compound	case	method	remark	result
amorphous Si3N4 with 4.3 NH2 and 4.3 NH per nm²	reaction [C2H3O2]* + Hf(MeCp)2Me2 → Me* + [C2H3O2]Hf(MeCp)2Me (Hf(MeCp)2Me2 = dimethylbis(methylcyclopentadienyl)hafnium) at a full inhibitor layer of acetic acid (bound by AcOH + NH2* → C2H3O2* + NH3; 4.3 per nm²), 1.16 nm² cell, gas at 10 Pa	transition-state theory on HSE06-D3(BJ)//r2SCAN+rVV10	not checked against measurements; its edge-sharing tetrahedra may be unusually reactive; one patch of a glass that a learned potential made; the slab has a lower form; with estimated vibrations	Arrhenius activation energy for product desorption into the gas phase at 250 °C 0.90 eV; lg(k$_{des}$/s⁻¹) for gaseous product desorption, T = 250 °C 11.3
methylated amorphous SiO2 (a model of SiOCH), with 2.8 Si-CH3 and 1.4 OH per nm²	reaction OH* + aniline → NHPh* + H2O, 1.45 nm² cell, gas at 10 Pa	transition-state theory on optB88-vdW//r2SCAN+rVV10	not checked against measurements; one patch of a glass that a learned potential made; the slab may have a lower form; with estimated vibrations	Arrhenius activation energy for product desorption into the gas phase at 250 °C 0.41 eV; lg(k$_{des}$/s⁻¹) for gaseous product desorption, T = 250 °C 12.6
a-Al$_{2}$O$_{3}$ slab with 7.2 surface OH per nm²	reaction O-H* + Si3H8 → O-SiH(SiH3)2* + H2, 1.11 nm² surface unit cell, gas-phase pressure of 10 Pa	transition-state theory on r2SCAN+rVV10	not checked against measurements; one patch of a glass that a learned potential made; other bonds change too; the slab has a lower form	Arrhenius activation energy for product desorption into the gas phase at 250 °C 0.03 eV; log10 of the frequency factor for desorption of the gaseous product in s⁻¹ at 250 °C 13.3; lg(k$_{des}$/s⁻¹) for gaseous product desorption, T = 250 °C 13.0
Si(100)-(2×1) with two H per dimer, one on each dimer atom	reaction Si-H* + HfCp(OMe)3 → Si-OMe* + HfH(C5H5)(OMe)2 (HfCp(OMe)3 = (cyclopentadienyl)trimethoxohafnium), 1.18 nm² surface unit cell, gas-phase pressure of 10 Pa	transition-state theory on ωB97M-V//r2SCAN+rVV10	not checked against measurements	Arrhenius activation energy for product desorption into the gas phase at 250 °C 0.78 eV; lg(k$_{des}$/s⁻¹) for gaseous product desorption, T = 250 °C 11.8